We ran HSE06 on r2SCAN geometries on an O atom (bonded to 2 Ga and 1 Zn; 3.30 Å from the defect) at an O vacancy (charge 0; the missing O was bonded to 1 In, 2 Ga and 1 Zn; nearest metals Ga at 1.7 Å, Zn at 1.8 Å, In at 2.4 Å, Ga at 2.5 Å and Ga at 3.4 Å) in low-density a-InGaZnO4 (ρ = 5.53 g/cm³) (remark: such values missed their lab check; a learned potential made the glass) and found that its ¹⁷O QCC (C_Q) is 5.57 MHz.